DFT results

When CsRb₂NbSe₃Te [Cm, monoclinic] ([010] axis strained by +3%, remaining dimensions unchanged) is calculated with HISS, the calculated electronic band gap is 2.9 eV. We ran PBEsol on SrAg₂GaSi [C2, monoclinic] (remark: doubtful: it relaxed to a cell whose proportions differ from the given one's by over 8%) and found that its calculated electronic band gap is 0.0 eV. When Ta₂WAl₃ [R3̄m, rhombohedral] is calculated with optB86b-vdW, the calculated electronic band gap is 0.0 eV. When copper peroxide (CuO₂) [Immm, orthorhombic] is calculated with HSE06, the calculated electronic band gap is 0.0 eV. When TaW2S2Se4 [P3m1] is calculated with r2SCAN+rVV10, the calculated electronic band gap is 0.0 eV. We ran BLYP on GaAlPBi [Pmm2, orthorhombic] and found that its calculated electronic band gap is 0.0 eV. We ran evGW@r2SCAN on CsSnH [Ama2, orthorhombic] (+1.5% shear deformation between [010] and [100]) and found that its calculated electronic band gap is 1.7 eV. We ran LDA on Ti₄Al₃ [P6/mmm, hexagonal] (+1.5% shear deformation between [11̄00] and [0001]) and found that its calculated electronic band gap is 0.0 eV. We ran r2SCAN0 on Lu₂Ag₂Se₃S [Cm, monoclinic] (under 2 GPa) and found that its calculated electronic band gap is 3.6 eV. When La₂TiNbGe₂ [P4̄m2, tetragonal] (+1% (001) biaxial strain) is calculated with r2SCAN+D3(BJ)+SOC, the calculated electronic band gap is 0.0 eV. We ran SCAN0 on H4NF [P-43m] and found that its calculated electronic band gap is 10.2 eV. We ran evGW0@r2SCAN on PdPbF₆ [R3̄, rhombohedral] (-2% (0001) biaxial strain) and found that its calculated electronic band gap is 5.0 eV. We ran HSE12s on TaMo₂N₃ [Amm2, orthorhombic] and found that its calculated electronic band gap is 0.0 eV. When CdBe₄S₂Se₃ [Imm2, orthorhombic] (-3% uniaxial strain parallel to [010]) is calculated with CAM-B3LYP, the calculated electronic band gap is 5.8 eV. When Mg2ZnO3 [I4/mmm] is calculated with HSEsol, the calculated electronic band gap is 4.2 eV. When ZrRh [Pnma] is calculated with r2SCAN+SOC, the calculated electronic band gap is 0.0 eV. In experiments on ZrRh (phase not stated), the band gap is 0 eV (a metal, no gap). When Ga5AlP4Sb2 [Pmm2] is calculated with HSE06, the calculated electronic band gap is 1.0 eV. When GaAlNSb [Cc, monoclinic] is calculated with vdW-DF, the calculated electronic band gap is 0.0 eV. When Nb₄CuIn [I422, tetragonal] is calculated with HSE06, the calculated electronic band gap is 0.0 eV. We ran HSE06 on PbCdSn2Se4 [P2/m] (+1.6% biaxial strain in the (001) plane) and found that its calculated electronic band gap is 0.0 eV. We ran HSE06 on AlB₄N₅ [R3m, rhombohedral] ((0001) biaxial strain, ε∥ = +1%, ε⊥ = 0) and found that its calculated electronic band gap is 4.4 eV. We ran HSE06 on KLiBe2As2 [P-3m1] and found that its calculated electronic band gap is 2.0 eV. We ran r²SCAN on IrAu₃ [Pm3̄m, cubic] and found that its calculated electronic band gap is 0.0 eV. When Sn2SiGe5 [Cm] is calculated with r²SCAN (remark: doubtful: the gap is so narrow that the bands may be crossed or inverted), the calculated electronic band gap is 0.1 eV.